DFT results

| Formula | Space group | System | Theory | Remark | Maximum zone-center phonon frequency (no LO-TO splitting) [cm^-1] |
|---|---|---|---|---|---|
| ordered Si0.25Ge0.75 | R3m | under biaxial strain of -3% in the (0001) plane | MACE-MPA-0 (machine-learned potential) | without LO-TO splitting | 363 |